DFT results

Crystal & Space group & Functional & Refractive index in the long-wavelength limit & Optical permittivity ε_opt & Index of refraction at 589 nm & Double refraction at long wavelengths & 589 nm birefringence & Photon energy at which the direct absorption coefficient reaches 1 μm⁻¹ [eV] \\
\hline
monoclinic silver bismuth selenide (Ag5BiSe4) & C2/m, monoclinic & r²SCAN shifted to the HSE06 gap with spin–orbit coupling & 4.00 & 16.0 & 3.65 & 0.144 & 1.181 & 1.01 \\